IrPd3Al4 [R3, #146] by DFT (r2SCAN) => states at the Fermi level 0.39 per eV per atom
Sc5TiC4 [C2/m, #12] by DFT (r2SCAN) => states at the Fermi level 0.20 per eV per atom
Ca2NpIr3 [R-3m, #166] by DFT (r2SCAN) => states at the Fermi level 0.73 per eV per atom
Zr3Mn8Si [Cm, #8] by DFT (r2SCAN) => states at the Fermi level 0.54 per eV per atom
La6Ga2Al [Immm, #71] by DFT (r2SCAN) => states at the Fermi level 0.87 per eV per atom
ZrNb2Ga [Cmcm, #63] by DFT (r2SCAN) => states at the Fermi level 0.86 per eV per atom
YIrSi [P21/c, #14] by DFT (r2SCAN) => states at the Fermi level 0.28 per eV per atom
Y6CuBr10 [P-1, #2] by r²SCAN+rVV10 => states at the Fermi level 0.34 per eV per atom
La8As3P3N [R-3m, #166] by r²SCAN+rVV10 => states at the Fermi level 0.40 per eV per atom
CaVOSe2 [C2/m, #12] by DFT (r2SCAN) => states at the Fermi level 0.14 per eV per atom
VCr3 [Cmcm] by DFT (r2SCAN) => states at the Fermi level 0.57 per eV per atom
EuMgAg5 [I-4m2, #119] by DFT (r2SCAN) => states at the Fermi level 0.47 per eV per atom
La6Ag3N2 [I4/mmm, #139] by DFT (r2SCAN) => states at the Fermi level 0.98 per eV per atom
TiCoAs [Pnma, #62] by DFT (r2SCAN) => states at the Fermi level 0.19 per eV per atom
Cu2AuZnAl [P21/m] by DFT (r2SCAN) => states at the Fermi level 0.30 per eV per atom
UScPo3 [Cmcm, #63] by r²SCAN+rVV10 => states at the Fermi level 0.098 per eV per atom
MnFe6Ge6 [P6/mmm, #191] by DFT (r2SCAN) => states at the Fermi level 0.40 per eV per atom
Y5Cu2Ag [I4/mcm] by DFT (r2SCAN) => states at the Fermi level 0.96 per eV per atom
SrPd3As [P4/nmm, #129] by DFT (r2SCAN) => states at the Fermi level 0.49 per eV per atom
TlAcMn2O6 [Imm2, #44] by r²SCAN+U => states at the Fermi level 0.18 per eV per atom
CrCo2Zn [P4/mmm] by DFT (r2SCAN) => states at the Fermi level 0.57 per eV per atom
Ti3FeNi2 [P4/mmm, #123] by DFT (r2SCAN) => states at the Fermi level 0.80 per eV per atom
La5Co2 [C2/c] by DFT (r2SCAN) => states at the Fermi level 0.80 per eV per atom
Hf2Pd3In [Cmmm, #65] by DFT (r2SCAN) => states at the Fermi level 0.42 per eV per atom